Simulation summary

Compound & Symmetry & Functional & Remark & Mean ²⁵Mg magnetic shielding σ$_{iso}$ [ppm] \\
\hline
magnesium germanium arsenide & I$\bar{4}$2d & DFT-PBEsol & with PBEsol standing in & 457.9 \\